Calculated properties

Mg$_5$Pt$_2$ (P$\bar{1}$), neutral vacant magnesium site (VMg) (next to 8 Mg and 4 Pt), calculated in a cell of 28 atoms | GGA-PBEsol | density of states within about 0.4 eV of the Fermi energy: 0.362 states/eV per atom